Computed values

## SrAg5 (P6/mmm), (10-11) top surface, current in that plane and perpendicular to [-12-10], single crystal with fully diffuse surfaces
r2SCAN + a Boltzmann size-effect model results
remark: not checked against measurements; its bulk resistivity comes from a calculation that missed its lab check
resistivity at 295 K for a film thickness of 5 nm: 23.8 μΩ-cm
resistivity at 295 K for a film thickness of 10 nm: 15.8 μΩ-cm
resistivity at 295 K for a film thickness of 20 nm: 11.5 μΩ-cm